{"compound": "amorphous InGaZnO4 generated with a cooling rate of 270 K/ps", "system": "Zn atom (bonded to 4 O at 1.93 to 2.12 Å), pristine, quenched model 6", "method": "DFT (r2SCAN)", "remark": "such values missed their lab check; a learned potential made the glass", "⁶⁷Zn NQCC (C_Q) [MHz]": 24.9, "quadrupole asymmetry parameter η": 0.38}